First-principles data

Q: What does rev-vdW-DF2 give for the reaction Ni(iPr-amd)2* → Ni(iPr-amd)* + iPr-amd* on Al-terminated Ni2Al3(10-11) (iPr-amd: N,N'-diisopropylacetamidinate)?
A: The Ni-N distance in the transition state (breaking bond) is 2.77 Å, the magnitude of the transition state's imaginary frequency (rigid slab) is 78 cm-1, the net Bader charge on the adsorbate in the transition state is -3.36 e and the zero-point correction to the forward barrier is -0.02 eV.